{"compound": "free-standing slab model of the (101) surface of polar orthorhombic Pmn2_1 HfO2 containing 6 cation layers", "system": "3.4 × 5.1 × 3.8 Å cell setting, bare surfaces identified by the as-cleaved polarization direction", "method": "r2SCAN on r2SCAN+rVV10 geometries", "remark": "not checked against measurements; the film left that phase as it relaxed, and what it became depends on the search", "excess energy per surface area (mean of both faces, relative to the crystal) [J/m²]": 1.304, "energy relative to the bulk monoclinic (P21/c) phase [meV per cation]": 479.6, "vacuum level at the polarization's positive face minus that at its negative face [eV]": 0.00}